DFT results

An Ir substitutional on Ga in GaAs (charge +2) was studied in r²SCAN (remark: such values missed their lab check; one k-point can split like atoms by about 0.3 eV), where its initial-state As 3d binding-energy shift from the perfect crystal (mean over 4 atoms 2.4 Å from the defect's centre) equals 0.92 eV.
Zn on Al's site in zinc-blende AlAs [F-43m] (charge -1) was studied in r²SCAN (remark: such values missed their lab check; one k-point can split like atoms by about 0.3 eV), where its initial-state As 3d binding-energy shift from the perfect crystal (mean over 4 atoms 2.5 Å from the defect's centre) equals -0.61 eV.